Calculated properties

1. WVC2 [Pmm2], -1.5% biaxial strain in the (100) plane: PBE V/N 10 Å3/atom
2. calcite-type vanadium borate: r²SCAN maximum local spin moment 1.892 Bohr magnetons
3. cubic HfSiO4 (hafnium silicate) [F-43m, No. 216], (111) biaxial strain, ε_∥ = +2%, ε_⊥ = 0: HSE06@PBE calculated minimum direct band gap 6.291 eV
4. orthorhombic TaBiPb2O6 [Pmm2, No. 25]: PBE0@PBE calculated E_gap 3.0 eV
5. trigonal Ga2Ge2Te5 [P-3m1, No. 164]: rVV10 E_form -0.1 eV/atom
6. monoclinic CdCsI2Br [C2, No. 5]: PBE+SOC ΔE vs. Pmmm order 4.727 meV per atom
7. monoclinic Al4Pt3 [C2/m, No. 12]: PBEsol E_form -0.7 eV/atom
8. rhombohedral CoPtO2 [R-3m, No. 166], (11-20) biaxial strain, ε_∥ = +1.5%, ε_⊥ = 0: PET-OMAD-S (machine-learned potential) strain-induced change in total energy 9.130 meV per atom, avg. in-plane stress (+ = tension) 9.377 GPa
9. antiperovskite Na3OCl, (001) plane strained biaxially by -2%: PBE calculated E_gap 2.4 eV
10. ZrGe2SiS8 [C2/m]: SevenNet-0 (machine-learned potential) (remark: doubtful: it relaxed to a cell whose proportions differ from the given one's by over 8%; without LO-TO splitting) ω_max(Γ) 406 cm⁻¹
11. monoclinic AlGaIn2SbAs3 [Cm, No. 8], -4.5% [100] uniaxial strain, lateral dimensions fixed: PBEsol average nearest-neighbor distance 2.504 Å, minimum first-shell distance around Al 2.406 Å, d_max from Al to its first coordination shell 2.513 Å
12. Hf3Si3N8 [R3]: PBE lattice constant a 9.251 Å, cell length c 6.713 Å, D_calc 7.327 g cm⁻³, average nearest-neighbor distance 1.808 Å